Q: What does rev-vdW-DF2 give for surface decomposition of MoOI3* to MoOI2* + I* on the Si termination of Mo5Si3(110) (remark: this method puts whole depositions too far uphill)?
A: The reaction energy with each species adsorbed separately is -1.02 eV.

Task: estimate the RPBE//r2SCAN+rVV10 result for the reaction OH* → O* + H* (ligand's decomposition on a metal; following H2O → OH* + H) on bare Pt(111) (1.07 nm² cell) (remark: not checked against measurements; its electronic state is in doubt).
Answer: reaction energy ΔE 0.41 eV and ΔE to the best-site product found 0.13 eV

Q: What does r2SCAN+rVV10 give for the etch step *NiCl + *Cl → NiCl2(g) (the Ni is an adatom, and takes Cl from the terrace) on (111) surface of nickel carrying 1.2 Cl per nm² on the terrace (in-plane supercell area: 0.83 nm2) (remark: not checked against measurements; the open-shell product is less sure)?
A: The ΔE_rxn (to separated products) is 3.14 eV and the E_des of the gaseous product is 3.20 eV.

Q: What does rev-vdW-DF2 on r2SCAN+rVV10 geometries give for the reaction Ge-Ge + H2S → Ge-SH + H-Ge of one molecule with one Ge-Ge bond in vitreous GeSe (single bond picked as typical, 2.6 Å, attacked Ge with Se/Ge neighbour counts 3/1, leaving Ge with Se/Ge counts 2/1, angles 94° and 103° to the bond) (remark: the same calculation in r2SCAN+rVV10 missed its lab check on reaction energies; a learned potential made the glass; the attacked bond doesn't fully break)?
A: The energy of reaction from the separated gas molecule and glass, negative when energetically favored is 1.38 eV.

Task: estimate the optB88-vdW//rev-vdW-DF2 result for the reaction ZrCpCl3* + AlH2* → ZrCpCl2* + AlH2Cl* on Al-terminated D023-ZrAl3(110) (remark: this method puts whole depositions too far uphill).
Answer: reaction energy with each species adsorbed separately -0.64 eV

Task: estimate the r2SCAN+rVV10//rev-vdW-DF2 result for the H-transfer step from adsorbed CHCCHCCH to the Ir(100) surface, CHCCHCCH* → CHCCHCC* + H* (remark: not checked against measurements).
Answer: reaction energy with each species adsorbed separately 0.17 eV

Q: What does r2SCAN+rVV10 give for the reaction Si-N + HCl → Si-Cl + H-N of one molecule with one Si-N bond in vitreous Si4O5N2 (minimum from a search over such bonds) (remark: this method missed its lab check on reaction energies; a learned potential made the glass)?
A: The energy of reaction from the separated gas molecule and glass, negative when energetically favored is -1.66 eV.

Q: What does rev-vdW-DF2 on r2SCAN+rVV10 geometries give for the reaction Na-O + H2 → Na-H + H-O of one molecule with one Na-O bond in vitreous Na2Si2O5 (at one 2.41 Å bond picked for a low transition state, with the attacked Na bonded to 4 O, and the leaving O to 1 Si and 4 Na at angles of 76°, 89°, 112° and 137° to the bond) (remark: the same calculation in r2SCAN+rVV10 missed its lab check on reaction energies; a learned potential made the glass; other bonds change too; the search is unsure in glasses with a metal)?
A: The energy of reaction from the separated gas molecule and glass, negative when energetically favored is 1.40 eV.

Task: estimate the r2SCAN+rVV10//rev-vdW-DF2 result for the reaction Hf(MeCp)2(NH2)* + H* → Hf(MeCp)(NH2)* + MeCpH* on Hf/N-terminated HfN(100) (MeCpH: 1-methylcyclopentadiene) (remark: this method puts whole depositions too far uphill).
Answer: reaction energy with each species adsorbed separately 0.08 eV

Q: What does RPBE//r2SCAN+rVV10 give for the reaction O-H* + GaCl3 → O-GaCl2* + HCl (first ligand exchange) on hydroxylated rutile SnO2(110), with 4.7 terminal OH and 4.7 bridging OH per nm² (1.29 nm² cell) (remark: not checked against measurements; sensitive to the slab's thickness)?
A: The net reaction energy including product desorption, from separated reactants to separated products is 0.36 eV, the best-site reaction energy including product desorption, from separated reactants to separated products (best of the sites found) is 0.11 eV, the energy change from separated reactants to products still adsorbed on the surface is 0.32 eV and the product desorption energy is 0.04 eV.

Task: estimate the RPBE//r2SCAN+rVV10 result for the reaction O-H* + O-WCl4* → (O)2WCl3* + HCl (later ligand exchange; following O-H* + WCl5 → O-WCl4* + HCl; the grafted W is bonded to one O and one OH of the surface) on amorphous InGaZnO4 surface with an OH density of 6.9 nm⁻² (1.16 nm² simulation cell) (remark: not checked against measurements; charge probably enters the slab's conduction band, so it's sensitive to the k-mesh and method; may be largely strain; one patch of a glass that a learned potential made; other bonds change too; the initial surface has a lower form; the reference surface relaxed to a lower form; the starting fragment isn't quite the equation's).
Answer: reaction energy with products at infinite separation -0.89 eV

Task: estimate the ωB97M-V//r2SCAN+rVV10 with a CCSD(T) cluster correction result for the etch step (*O)2Si(OH)2 + HF(g) + NH3(g) → (*O)SiF(OH)2 + *OH + NH3(g) (HF breaking the Si-O back bond, with NH3 as the proton's relay) on amorphous SiO2 surface with an OH density of 4.1 nm⁻² (four-coordinate silicon site, initial bond distances to oxygen 1.60, 1.63, 1.64 and 1.64 Å, 1.45 nm² cell) (remark: not checked against measurements; one patch of a glass that a learned potential made; one site of one small amorphous model; the surface is metastable, as it has a lower form).
Answer: reaction energy ΔE = E(separated products) − E(separated reactants) -0.49 eV and reaction energy with products still adsorbed, relative to the separated reactants -1.15 eV

Q: What does r2SCAN on r2SCAN+rVV10 geometries give for the reaction Si-O + CH3OH → Si-OCH3 + H-O of one molecule with one Si-O bond in vitreous La2Si2O7 (one bond chosen as representative, 1.66 Å long, coordination 4 O at the attacked Si and 2 Si at the leaving O, angle at that O 118°) (remark: the same calculation in r2SCAN+rVV10 missed its lab check on reaction energies; a learned potential made the glass; other bonds change too; the search is unsure in glasses with a metal)?
A: The energy of reaction from the separated gas molecule and glass, negative when energetically favored is 1.45 eV.

Q: What does RPBE//r2SCAN+rVV10 give for the reaction CH3* + H* → CH4(g) (recombinative desorption) at two neighbouring top atoms (N-CH3 and N-H) on otherwise H-covered InN(000-1) (H on three top atoms in four, 1.30 nm² cell) (remark: not checked against measurements; its electronic state is in doubt)?
A: The ΔE(ads. products), pre-desorption reaction energy is 3.16 eV and the product desorption energy is -0.07 eV.

Task: estimate the RPBE//rev-vdW-DF2 result for the reaction N2H4* → 2 NH2* on Mo(110) precovered with 1.7 C6H6 per nm² (1.75 nm² cell) (remark: not checked against measurements).
Answer: reaction energy with each species adsorbed separately -2.55 eV

Task: estimate the optB88-vdW//rev-vdW-DF2 result for CH3CH(CH2)NCHCH* → CH3C(CH2)NCHCH* + H* on the Ni/Si-terminated NiSi(010) surface (lattice parameters b < a < c) (remark: not checked against measurements).
Answer: reaction energy with each species adsorbed separately 0.19 eV

Task: estimate the r2SCAN+rVV10//rev-vdW-DF2 result for Co(tmeda)Cl2* + SiH3* → Co(tmeda)Cl* + SiH3Cl* on Co/Si-terminated CoSi2(110) (tmeda: tetramethylethylenediamine) (remark: this method puts whole depositions too far uphill).
Answer: reaction energy with each species adsorbed separately 0.47 eV

Q: What does RPBE//rev-vdW-DF2 give for the reaction Ni(tmeda)Cl2* + Al(C2H5)2* → Ni(tmeda)Cl* + Al(C2H5)2Cl* on Al-terminated NiAl(100) (tmeda: tetramethylethylenediamine) (remark: this method puts whole depositions too far uphill)?
A: The reaction energy with each species adsorbed separately is -0.09 eV.

Q: What does RPBE//rev-vdW-DF2 give for the reaction Sc(Me-amd)Cp2* + H* → ScCp2* + HMe-amd* on Sc/Si-terminated ScSi(010) (axes c < a < b) (HMe-amd: N,N'-dimethylacetamidine, Me-amd: N,N'-dimethylacetamidinate) (remark: this method puts whole depositions too far uphill; an adsorbate's ring lies on the surface, and has nearly left its metal)?
A: The reaction energy with each species adsorbed separately is 0.51 eV.

Q: What does RPBE//r2SCAN+rVV10 give for the etch step (*Si)2(*SiH)Si(NH2) + HBr(g) → (*Si)2(*SiH)SiBr + NH3(g) (HBr replacing NH2) on Si(100)-(2×1), with one NH2 and one H on each dimer, and every NH2 on the same side of the row (1.18 nm² cell) (remark: not checked against measurements)?
A: The reaction energy ΔEr (free reactants → free products) is -0.75 eV, the relative energy of the adsorbed product state (separated reactants = 0) is -0.44 eV and the desorption energy of the gas-phase product is -0.31 eV.

Task: estimate the RPBE//rev-vdW-DF2 result for the reaction Al(acac)I2* → AlI2* + acac* on Al/Cu-terminated η2-CuAl(001) (axes b < c < a) (acac: acetylacetonate) (remark: this method puts whole depositions too far uphill).
Answer: reaction energy with each species adsorbed separately -0.03 eV

Task: estimate the optB88-vdW//rev-vdW-DF2 result for the surface reaction CH2NC_ads → CHNC_ads + H_ads on RuAl(110), Al/Ru termination (remark: not checked against measurements).
Answer: reaction energy with each species adsorbed separately -0.07 eV

Task: estimate the rev-vdW-DF2 result for the reaction NH2* → NH* + H* on Si-terminated HfSi(210) (axes b < c < a) (remark: not checked against measurements).
Answer: reaction energy with each species adsorbed separately -0.50 eV

Q: What does RPBE//r2SCAN+rVV10 give for the reaction F* + H* → HF(g) (recombinative desorption) at an adatom and the nearest rest atom (Si-F and Ge-H) on otherwise clean silicon(111)-2×2 with adatoms (1.54 nm² simulation cell) (remark: not checked against measurements)?
A: The reaction energy with products at infinite separation is 1.98 eV, the ΔE(ads. products), pre-desorption reaction energy is 1.83 eV and the product desorption energy is 0.14 eV.